compound & case & method & remark & ⁶⁷Zn quadrupolar coupling constant C_Q [MHz] \\
\hline
amorphous InGaZnO4 of low density (5.53 g/cm³) & Zn atom (bonded to 4 O; 2.57 Å from the defect) at interstitial H (charge -1; as a hydroxyl; nearest metals Zn at 2.4 Å, Zn at 2.5 Å, Zn at 2.6 Å, In at 3.3 Å and Ga at 3.4 Å) & LAK on r2SCAN geometries & such values missed their lab check; a learned potential made the glass; it may ionize in a larger cell; metals trap two of the electrons, and in HSE06 such forms are almost never as stable as charge +1; includes a lasting rearrangement of the glass & -23.3 \\